First-principles data

Formula; Method; Remark; Base-10 logarithm of the high-pressure limiting rate constant (in s⁻¹) at 200 °C; Base-10 logarithm of the high-pressure limiting rate constant (in s⁻¹) at 300 °C; Base-10 logarithm of the high-pressure limiting rate constant (in s⁻¹) at 400 °C
gas-phase reaction BMe2(NHiPr) → BMe2(NH2) + propene; transition-state theory on CCSD(T)//PBE0-D3(BJ); not checked against measurements; -25.5; -18.6; -13.7
gas-phase reaction Bi(NiPr2)3 → BiH(NiPr2)2 + iPrN=CMe2; transition-state theory on PBE0-D3(BJ); not checked against measurements; -5.7; -2.4; -0.1
the gas-phase reaction SiF3(NMe2) → SiHF3 + MeN=CH2; transition-state theory on PBE0-D3(BJ); not checked against measurements; -22.4; -16.2; -11.8
gas-phase reaction Lu(OMe)3 → LuH(OMe)2 + HCHO; transition-state theory on PBE0-D3(BJ); "not checked against measurements; the saddle lies below the separated products"; -10.9; -5.8; -2.3
gas-phase reaction SiEtF3 → SiHF3 + C2H4; transition-state theory on PBE0-D3(BJ); not checked against measurements; -26.2; -19.4; -14.6
the gas-phase reaction Bi(OiPr)3 → BiH(OiPr)2 + Me2CO; transition-state theory on PBE0-D3(BJ); not checked against measurements; -1.9; 0.9; 2.8
gas-phase reaction AlMe2(OiPr) → AlHMe2 + Me2CO; transition-state theory on r²SCAN-D4//PBE0-D3(BJ); "not checked against measurements; the saddle lies below the separated products"; -2.0; 1.6; 3.5
the gas-phase reaction AsH2(NH2) → AsH + NH3; transition-state theory on ωB97M-V//PBE0-D3(BJ); "not checked against measurements; the products need a change of spin"; -8.9; -5.0; -2.2